DFT results

Task: estimate the LDA result for post-perovskite calcium metastannate(110) (12.0 Å film).
Answer: E_vac − E_CBM 4.39 eV

Q: What does HISS give for the (110) surface of YHf2Rh3 (space group P4/mmm) (9.1 Å film)?
A: The work function φ is 3.92 eV.

Task: estimate the HSE06 result for neutral antisite Mg on the Ni sublattice (Mg_Ni) in MgRuNiAl (space group F-43m, cubic) (32-atom cell, from the pure elements) (remark: doubtful: it includes the strain energy of another functional's geometry).
Answer: formation energy E_f 1.07 eV

Q: What does r²SCAN give for a (110) film of NbRhAl2 (about 8 Å thick (on the ordered crystal's own axes), with Cu for the outermost Al)?
A: The work function φ is 4.37 eV.

Q: What does MACE-MPA-0 (machine-learned potential) give for Mn2CoZn(110) (space group F-43m, cubic) (4.0 Å film)?
A: The surface energy σ is 1.55 J m⁻².

Task: estimate the rev-vdW-DF2 result for Bi8Se5S (space group C2/m, monoclinic).
Answer: theoretical band gap 0.00 eV

Q: What does MACE-MPA-0 (machine-learned potential) give for neutral antisite Al on the Sc sublattice (Al_Sc) in CaScPt2Al (space group I-4m2, tetragonal) (25-atom cell, from the pure elements)?
A: The formation energy E_f is 0.02 eV.

Task: estimate the r²SCAN+rVV10 result for the (001) surface of MnBiSe2Br (space group Pnma) (12.7 Å film) (remark: not the ground state).
Answer: total magnetic moment per atom 1.00 μ_B/atom